Simulation summary

optPBE-vdW gives a freestanding sheet of SnMoS<sub>4</sub> (biaxial in-plane strain ε = +0.8%) an electron affinity (EA) of 6.00 eV. r2SCAN meta-GGA predicts that NbW<sub>4</sub>Mo (C2/m) has a bulk modulus B<sub>0</sub> of 288 GPa. AM05 predicts that Hf<sub>2</sub>FeAl (P4/mmm) (120° spin-spiral state) has a net magnetization of 0.00 μB per atom. DFT (PBEsol) predicts that WSiO4 (Pmm2) (Pmm2 order with 40% unlike pairs) has a cell volume per atom of 9.8 Å³ per atom. PBEsol+DMFT predicts that MgCu<sub>2</sub>F<sub>6</sub> (P-31m) has a long-time d-shell moment in the paramagnet (maximum over sites) of 0.961 μB and a largest instantaneous d-shell magnetic moment of 0.981 μB. HSE06 hybrid DFT gives MgNiC2 (P4/nmm) a formation energy per atom of 0.24 eV/atom. HSE06 hybrid DFT predicts that Li<sub>3</sub>CuCl<sub>6</sub> (R3) has a hole effective mass (harmonic mean over directions) of 1.112 m_0 and a largest atomic spin magnetic moment of 0.803 μB. DFT-LDA gives CrMn<sub>2</sub>Pd (Fm-3m) (remark: doubtful) a density of electronic states g(E) within roughly 0.2 eV on either side of the Fermi level of 1.165 states/eV per atom, an average v<sub>F</sub> of 2.270 10⁵ m/s, a spin polarization P close to the Fermi level of -37.95 % and a largest atomic spin magnetic moment of 2.576 μB. r2SCAN meta-GGA predicts that Cd<sub>3</sub>HgZn<sub>4</sub>Se<sub>8</sub> (R3m) (at a pressure of 3 GPa) has a cell parameter a of 4.092 angstrom, a length of lattice vector c of 81.46 angstrom, a crystal density of 6.035 g cm⁻³, an average nearest-neighbor distance of 2.477 angstrom, a minimum first-shell distance around Cd of 2.582 angstrom and a distance from cadmium to the furthest atom in its first coordination sphere of 2.605 angstrom. DFT (PBEsol) gives Ag9Au (P4/m) a formation energy per atom of -0.02 eV/atom. RPA@r2SCAN gives Nb<sub>2</sub>Ni (I4/mcm) a formation energy per atom of -0.16 eV/atom. DFT-LDA gives NbRuIr<sub>2</sub> (P4/mmm) (remark: doubtful: it includes the strain energy of another functional's geometry) a formation energy per atom of -0.48 eV/atom. MACE-MPA-0 (machine-learned potential) predicts that Ti<sub>6</sub>RhPd (Pm-3) has a longitudinal wave velocity of the polycrystalline aggregate of 5.408 km s⁻¹, a transverse sound velocity v<sub>t</sub> of the polycrystalline aggregate of 2.307 km s⁻¹ and an elastic Debye temperature θ<sub>D</sub> of 309.3 K. TM gives C12H32N2Se9 (C2) (remark: doubtful: it includes the strain energy of another functional's geometry) a formation energy per atom of -0.08 eV/atom. LC-ωPBE gives C<sub>14</sub>H<sub>12</sub>CoN<sub>2</sub>O<sub>10</sub> (P-1) a calculated energy band gap of 8.06 eV. r2SCAN+rVV10 predicts that HfSSe (P6<sub>3</sub>mc) (uniaxial [1-100] strain of +1.5%) has a length of lattice vector c of 12.18 angstrom, a crystal density of 6.623 g cm⁻³, an average nearest-neighbor distance of 2.581 angstrom, a minimum first-shell distance around Se of 2.666 angstrom, a distance from selenium to the furthest atom in its first coordination sphere of 2.682 angstrom and an average transverse strain of -0.290 %.